First-principles data

formula & space group & theory & result \\
\hline
Rb2SnW3O12 & C2 & r2SCAN & calculated min. direct gap (incl. SOC) 3.35 eV \\
Ca13Y6F43 & R3 & r2SCAN & 300 K effective density of valence-band states NV 4.6e+20 cm⁻³ \\
CoAsTe & P2_1/c & r2SCAN & dNN(Co–As) 2.36 Å; dNN(Co–Te) 2.52 Å \\
Hg2Sb3Cl & C2/c & r2SCAN+rVV10 & Cl 3p orbital occupancy per atom 5.7; occupied Cl 3p band center relative to the valence band maximum -2.33 eV \\
CaMgGa & Pmmn & r2SCAN & mean Bader basin volume V_Bader of Ca 16.4 Å^3; mean Bader basin volume V_Bader of Mg 8.9 Å^3; mean Bader basin volume V_Bader of Ga 48.5 Å^3 \\
Gd2Sc2Ge2O & I4/mmm & r2SCAN & magnetization 1.30 T; spin polarization ratio at the Fermi level 44 % \\
BaAs2S4 & P21/c & r2SCAN+rVV10 & mh* normal to the bc plane 0.94 m_0; effective hole mass parallel to b 0.99 m_0; mh* along c 3.4 m_0 \\
ordered NbRuSb0.5As0.5 & Pm & r2SCAN shifted to the HSE06 gap & refractive index in the long-wavelength limit 4.25; ε∞ 18.1; refractive index n (λ = 589 nm) 5.64; double refraction at long wavelengths 0.005; double refraction for 589 nm light 0.044; direct-transition absorption onset at α = 1 × 10⁴ cm⁻¹ 2.04 eV \\
ordered K0.5Na0.5BH4 & R-3m & r2SCAN & average electron effective mass 0.75 m_0 \\
Tl2Ca3O6 & Pbam & r2SCAN & C44 29.6 GPa; C55 52.1 GPa; C66 51.8 GPa \\
Ba2MgSb2 & Cmc2_1 & HSE06 & calculated bandgap 1.2 eV \\
Ba4LaRu3O12 & Cm & r2SCAN & energy above the hull (EAH) 5 meV per atom; atomization energy per atom 5.60 eV/atom; theoretical density 6.45 g/cc \\
C36H28N2NiO2 & P-1 & r2SCAN+rVV10 & electron m* at 3° relative to the c axis 2.6 m_0; electron mass 16° off the a-axis 15 m_0; electron effective mass at 16° from the normal to the ac plane 31 m_0 \\
ZrCoSn & F-43m & r2SCAN & imaginary part of the dielectric constant due to interband transitions at 3 eV 17; imaginary part of the dielectric constant due to interband transitions at 5 eV 12 \\
HfNiCuAl & F-43m & r2SCAN & unscreened Drude plasma frequency ħω_p 3.89 eV; energy of the lowest-lying plasmon 16.56 eV; interband transition threshold 0.44 eV; plasmonic quality factor −ε1/ε2 at 633 nm 0.03; solar-weighted absorptance of an optically thick sample 48 %; VLT (10 nm film) 37 % \\
YSc2IrO8 & Cmmm & r2SCAN & Y 4d orbital occupancy per atom 1.1; centroid of the occupied Y 4d PDOS (EF = 0) -3.05 eV; Sc 3d orbital occupancy per atom 1.2; centroid of the occupied Sc 3d PDOS (EF = 0) -2.77 eV; Ir 5d orbital occupancy per atom 5.9; centroid of the occupied Ir 5d PDOS (EF = 0) -5.76 eV \\